Calculated properties

compound & symmetry & case & functional & remark & result \\
\hline
Ta(NH)I5 adsorbed on N-terminated ε-TaN(10-11) & - & - & rev-vdW-DF2 & a pose with a barely broken bond is lower; some starts fell apart, so it may be short-lived & adsorbate net charge from Bader charge analysis -1.26 e; work function change upon adsorption at one adsorbate per 1.12 nm² 0.52 eV; top harmonic vibrational frequency of the adsorbed species 2969 1/cm \\
Si(100)-(2×1), with one Cl on each dimer atom & - & Si2H6 adsorbed, 1.18 nm² cell & optB88-vdW//r²SCAN+rVV10 & not checked against measurements; a lower, reacted state exists & molecular adsorption energy (negative if bound) -0.33 eV \\
HfO2/SiO2 on Si0.75Ge0.25(001) strained to Si & - & Si dangling bond (backed by two Si and one Ge) (charge -1; 0.1 Å into the Si0.75Ge0.25 from the Si0.75Ge0.25/SiO2 interface at the channel's upper face; nearest its centre are Si at 0.0 Å, Si at 2.4 Å and Si at 2.4 Å) in a stack & PBEsol on HSE06 geometries & atoms' shifts narrowly missed their lab check; one small model of the interface; the alloy is an ordered stand-in & initial-state shift in the 2p binding energy of one germanium atom caused by the defect centered 3.8 Å away -0.35 eV; initial-state shift in the 2p binding energy of one germanium atom caused by the defect centered 3.9 Å away -0.35 eV; initial-state shift in the 1s binding energy of one oxygen atom caused by the defect centered 4.0 Å away -0.29 eV; defect-induced Si 2p BE shift without final-state effects (mean of 2 atoms 4.0 Å from the defect center) -0.33 eV; initial-state shift in the 2p binding energy of one silicon atom caused by the defect centered 4.1 Å away -0.31 eV; initial-state shift in the 1s binding energy of one oxygen atom caused by the defect centered 4.1 Å away -0.16 eV \\
ruthenium aluminide & Pm$\bar{3}$m & relaxed shear on the (110) plane in the [001] direction at a fixed hydrostatic pressure of −2 GPa, stress and strain measured from equilibrium at that pressure & DFT (r2SCAN) & run without spin, though a magnetic state lies lower at the highest stress; past the first instability in r2SCAN & ε$_{⊥}$ (normal to the slip plane) at shear strain γ = 21% 4.9 %; ε$_{⊥}$ (normal to the slip plane) at shear strain γ = 22.7% 5.6 %; ε$_{⊥}$ (normal to the slip plane) at shear strain γ = 24.5% 6.2 %; ε$_{⊥}$ (normal to the slip plane) at shear strain γ = 28% 7.4 % \\
silver & Fm$\bar{3}$m & atomic Cl adsorbate on the (111)-oriented surface, unreconstructed, with the B step (close-packed, with a triangular microfacet), on the vicinal (332) surface with terraces 13.2 Å wide, one Cl per 8.6 Å of step, with Cl at the step, bonded to 1 Ag of the step's edge and 1 Ag of the terrace & DFT (PBEsol) & not checked against measurements; on a coarse k-mesh; may be a saddle & energy above the most favorable binding site at the step 0.23 eV \\
formation of Si(CH$_{3}$)$_{3}$ and H$_{2}$ from SiH(CH$_{3}$)$_{3}$ and a free H atom via gas-phase abstraction & - & - & CCSD(T)//ωB97X-D3(BJ) & - & ΔH$_{rxn}$ at 298 K -39.4 kJ mol⁻¹ \\
bixbyite indium oxide & - & Re incorporated on the In sublattice, substitutional on Wyckoff letter d (multiplicity 24), surrounded by 6 oxygen atoms averaging 2.19 Å away & r²SCAN with HSE06 band edges & a lower state may be missing; a further charge may be stable & maximum stable charge state, q$_{max}$ 4 e; minimum stable charge state 1 e \\
amorphous InGaZnO4 with 6.9 OH per nm² & - & surface O atom (bonded to H and Ga, and to Zr of the adsorbate; donating an H bond to O; 0.5 Å below the adsorbate-free surface's top heavy atom) beside reacted ZrCp(NMe2)3 (turned into C11H24N3Zr (with H from the slab, on Ga and O)), coverage 0.86 per nm² & HSE06 ΔSCF on r²SCAN+rVV10 geometries & its lab check passed, but had no case like this; one small patch, and a learned potential made the glass; the surface is metastable, as it has a lower form; other products may be lower & oxygen 1s ionisation energy referred to the adsorbate-free surface's vacuum level after calibration against a single measured line 536.59 eV; XPS chemical shift of O 1s from the substrate component 2.06 eV \\
amorphous ternary oxide containing indium and gallium in a mole ratio of 1 to 1 & - & O atom (neighbours Ga at 1.97 Å (which has 5 O), In at 2.13 Å (6 O), In at 2.19 Å (6 O); 2.42 Å from the defect) at interstitial H (charge -1; as H on metal; nearest metals Ga at 1.6 Å, Ga at 2.0 Å, Ga at 2.8 Å, In at 3.2 Å and In at 3.2 Å) & r²SCAN ΔSCF & not checked against measurements; a learned potential made the glass; usually not the lowest form at this charge; without the cell's charged background, about 0.2 eV higher per unit of positive charge & ΔBE(O 1s) relative to the O mean in the defect-free film -0.39 eV \\
ZrCp(NMe2)3 adsorbed on Si0.5Ge0.5(100)-(2×1), with one Cl on each dimer atom & - & molecular adsorption, coverage 0.82 nm⁻² & r²SCAN+rVV10 & not checked against measurements; the gap nearly closes, so it's sensitive to the cell and method; one random arrangement of the alloy & electronic adsorption energy ΔE$_{ads}$, exothermic negative -0.64 eV \\
Si atom adsorbed on Ru(0001) at an O precoverage of 11.8 nm⁻² & - & in-plane cell area 1.02 nm² & rev-vdW-DF2 & - & d(Si_ads–Ru_surf), shortest 2.44 angstrom \\
a-Si$_{3}$N$_{4}$ with 4.3 NH$_{2}$/nm² and 4.3 NH/nm² & - & reaction MoOF4 → MoOF3* + F* at a full inhibitor layer of acetic acid (bound by AcOH + NH2* → C2H3O2* + NH3; 4.3 per nm²), less one molecule per cell,, 1.16 nm² supercell, gas pressure 10 Pa & transition-state theory on r²SCAN+rVV10 & not checked against measurements; from a constrained structure, not a true saddle; its edge-sharing tetrahedra may be unusually reactive; one patch of a glass that a learned potential made; the slab has a lower form; the true top may be higher; with estimated vibrations & log10 of the pre-exponential factor for the reaction from the adsorbed state in s⁻¹ at 400 °C 12.7; log10(k/s⁻¹) from the adsorbed state at 400 °C 4.9 \\
α-quartz SiO2 & P3221 & Ge on Si's site & DFT (r2SCAN) & this charge state isn't settled & nearest-neighbour distance d$_{NN}$ of Ge (neighbour: O), charge +1 1.71 angstrom; distance of the Ge atom from the lattice site, charge +1 0.20 angstrom \\
cobalt & P6$_{3}$/mmc & cleavage along a (0001) plane doped with Al at Co sites, Al coverage 4.78 atoms nm⁻² or 1 per 4 primitive 1×1 cells, no net cell charge, cleavage through a 1.98 Å interlayer gap & RPBE on rescaled PBEsol geometries & not checked against measurements & relaxed W$_{sep}$ (total for the two surfaces) 3.47 J m⁻² \\
W & Im-3m & under a constant hydrostatic pressure of 4 GPa, in tension along [100], other stresses relaxed, stress and strain counted from the hydrostatic state & DFT (r2SCAN) & - & length of the most stretched W–W bond at 0% tensile strain 3.154 angstrom; length of the most stretched W–W bond at 1% tensile strain 3.186 angstrom; length of the most stretched W–W bond at 2.5% tensile strain 3.233 angstrom; length of the most stretched W–W bond at 5% tensile strain 3.312 angstrom; length of the most stretched W–W bond at 7.5% tensile strain 3.391 angstrom; length of the most stretched W–W bond at 10% tensile strain 3.470 angstrom \\
Mo(110) carrying one adatom & - & reaction Mo(HCOO)2* + HCOOH(g) → Mo(HCOO)3* + 0.5 H2(g) at the added Mo atom (originally bonded to 4 Mo), surface area of 1.75 nm² per cell & RPBE//r²SCAN+rVV10 & not checked against measurements; a state may be metastable & energy of reaction for ligand uptake -0.74 eV \\